Calculated properties

| crystal | space group | theory | volume [Å^3/atom] |
|---|---|---|---|
| Cl6Na3Tl | C2 | r2SCAN+rVV10 | 25 |